DFT results

Formula & Space group & System & Functional & Remark & Result \\
\hline
(101) surface of α-cristobalite SiO$_{2}$ with a single-silanol density of 4.9 nm⁻² & - & etch step (*O)3Si(SH) + H2O(g) → (*O)2Si(OH)(SH) + *OH (H2O breaking the Si-O back bond), lateral cell size: 1.63 nm² & rev-vdW-DF2//r2SCAN+rVV10 & not checked against measurements & pre-reaction adsorption energy (negative = favorable) -0.52 eV; energy of the product state with respect to the non-interacting reactants 0.93 eV; reaction energy ΔE at the best site identified (product minus isolated reactants) -0.08 eV \\
interstitial O in amorphous In-Ga-Zn-O with an In:Ga:Zn atomic ratio of 3:1:2 & - & charge q = -1, O bound to two Ga atoms at 1.92 and 1.96 Å and one Zn atom at 2.00 Å & DFT-r2SCAN & a learned potential made the glass & net charge on that O (Bader partitioning) -1.13 e \\
AlN(0001), with NH2 on three in four of the top Al atoms and NH3 on the rest & - & reaction Ru(tmm)(CO)3 → Ru(tmm)(CO)2* + CO (Ru(tmm)(CO)3 = tricarbonyl(trimethylenemethane)ruthenium), 1.00 nm² cell, gas at 10 Pa & transition-state theory on ωB97M-V//r2SCAN+rVV10 & not checked against measurements; the polar slab has an unscreened field & Arrhenius activation energy for desorption of the gaseous product at 250 °C 0.09 eV; log10[k$_{des}$(product) (s⁻¹)] at 250 °C 12.7 \\
product complex of the gas-phase reaction Hf(CH3O)3Cp + C6H5OH → Hf(OC6H5)(CH3O)2Cp + CH3OH & - & singlet; second reactant: a molecular model of a phenolic hydroxyl; surface modeled: an oxidised carbon mask, or a resist & ωB97X-D3(BJ) & - & entropy minus the summed entropies of the isolated reactants, all at 1 bar and 298 K -214.8 J/(mol K); total Hirshfeld charge of the reactant 1 fragment 0.13 e \\
the first intermediate in the aqueous cleavage of the Si-O bond of SiF3-OSiH3 (a cluster model of SiO2) by HF with H3O⁺ & - & 3 further explicit waters, etchant at 1 mol/L, its parts already together, associative path; at this point: adduct & ωB97M-V/SMD//B3LYP-D4 & - & Si–O(leaving group) Wiberg bond index 0.65; IAO atomic charge at the Si centre 2.06 e; leaving O atom charge (IAO) -0.99 e \\
dissociation of adsorbed NH into adsorbed H and N on Al/Rh-terminated RhAl(110) & - & - & r2SCAN+rVV10//rev-vdW-DF2 & the same calculation in rev-vdW-DF2 missed its lab check & activation energy (E$_{a}$) relative to the adsorbed reactant state 1.83 eV \\
gas-phase silylation MoO2(acac)2 + SiH4 → MoO2(SiH3)(acac) + Hacac & - & Hacac: acetylacetone (enol), acac: acetylacetonate & transition-state theory with Eckart tunneling on ωB97M-V//ωB97X-D3(BJ) (ωB97X-V for some structures) & not checked against measurements & log10 of the per-collision reaction probability at 100 °C in the high-pressure limit -32.1; log10 of the per-collision reaction probability at 200 °C in the high-pressure limit -26.3; log10 of the per-collision reaction probability at 300 °C in the high-pressure limit -22.4; log10 of the per-collision reaction probability at 400 °C in the high-pressure limit -19.7 \\
zb-AlN:Mg,Ta with Mg on 33.3% and Ta on 16.7% of cation sites & - & fully relaxed, single Al$_{24}$Mg$_{16}$Ta$_{8}$N$_{48}$ SQS & HSE06 on r2SCAN+rVV10 geometries & this method missed its lab check & computed energy gap (counting any defect levels) 1.57 eV \\
surface step [AlH$_{2}$(acac)]_ads → [AlH$_{2}$]_ads + [acac]_ads on the Al/Sc-terminated (111) facet of Al$_{3}$Sc & - & acac: acetylacetonate & r2SCAN+rVV10//rev-vdW-DF2 & the same calculation in rev-vdW-DF2 missed its lab check & activation energy (E$_{a}$) relative to the adsorbed reactant state 0.35 eV; apparent activation barrier, referenced to the gas-phase reactant -1.53 eV \\
clean Mo(110) surface & - & 1,2,4-triazole adsorbed, 1.12 nm² periodic slab model & optB88-vdW//r2SCAN+rVV10 & not checked against measurements & adsorption energy for molecular (undissociated) adsorption, negative if favorable -2.04 eV \\
gas-phase dissociative electron attachment e⁻ + Ti(C5Me5)(OMe)2 → Ti(C5Me5)(OMe) + OCH3⁻ & - & - & r2SCAN-D4//ωB97X-D3(BJ) & not checked against measurements & thermodynamic energy threshold E$_{thr}$ at 0 K 3.06 eV \\
gas-phase dissociative attachment (e + Ru(CO)$_{3}$(PF$_{3}$) → PF$_{3}$ + Ru(CO)$_{3}$⁻) & - & - & B2GP-PLYP-D3(BJ)//ωB97X-D3(BJ) & not checked against measurements & thermodynamic energy threshold E$_{thr}$ at 0 K -0.17 eV \\
free-standing ZrO$_{2}$ slab (parent phase: tetragonal P42/nmc, orientation: (100), cation layers: 8) & - & 3 adsorbed HCl per face per 37 Å² surface unit cell, indices based on a 3.6 × 3.6 × 5.2 Å unit cell & r2SCAN+rVV10 & not checked against measurements & CN_eff (cation layer 1 from the surface, two-face average) 6.4; CN_eff (cation layer 2 from the surface, two-face average) 7.0; CN_eff (cation layer 3 from the surface, two-face average) 6.75; CN_eff (cation layer 4 from the surface, two-face average) 6.7 \\
vanadium nitride & No. 187 & one H atom captured by the V monovacancy, hydrogen with 1 N in its first coordination shell & DFT-r2SCAN & rough, from a coarse k-mesh & relaxation volume -0.3 Å^3 \\
Ni$_{3}$Li$_{5}$N$_{3}$ & No. 189 & (10$\bar{1}$0)-oriented single crystal, current in the (10$\bar{1}$0) plane at 90° to [0001], completely diffuse boundary scattering at the surfaces & r2SCAN + a Boltzmann size-effect model & not checked against measurements; its bulk resistivity comes from a calculation that missed its lab check & electrical resistivity as a 5 nm thin film at 295 K 92.4 uOhm cm; electrical resistivity as a 10 nm thin film at 295 K 73.9 uOhm cm; electrical resistivity as a 20 nm thin film at 295 K 62.6 uOhm cm \\
aqueous equilibrium [MoO2(C6H4O2)(OH)(H2O)]⁻ ⇌ [MoO3(C6H4O2)]²⁻ + H2O + H⁺ & - & ligand, in any protonation state: catecholate & ωB97M-V/C-PCM//B3LYP-D4 with no outer waters and a literature proton hydration energy & the same calculation in ωB97M-V/SMD missed its lab check & negative base-10 logarithm of the acid dissociation constant at 25 °C 11.2 \\